Calculated properties

compound, symmetry, case, functional, surface energy γ [J/m²]
Al4Sb3As, Pmn21, (120) surface, r²SCAN+rVV10, 0.73